Simulation summary

| Compound | Case | Theory | Remark | AIM charge of the reacting Hf atom in the transition structure [e] | AIM charge of the reacting O atom in the transition structure [e] | AIM charge of the reacting H atom in the transition structure [e] | AIM charge of the reacting Si atom in the transition structure [e] | AIM charge of the reacting Cl atom in the transition structure [e] |
|---|---|---|---|---|---|---|---|---|
| (001) surface of monoclinic HfO2, hydroxylated with 7.6 bridging OH per nm² | reaction O-H* + (O)2SiCl2* → (O)3SiCl* + HCl (later ligand exchange; following O-H* + SiCl4 → O-SiCl3* + HCl and then O-H* + O-SiCl3* → (O)2SiCl2* + HCl; the grafted Si is bonded to three O of the surface), 1.06 nm² cell | r2SCAN+rVV10 | the saddle covers only part of the step; the saddle may be that of another motion; charges from the smooth valence density | 2.61 | -1.23 | 0.48 | 3.14 | -0.59 |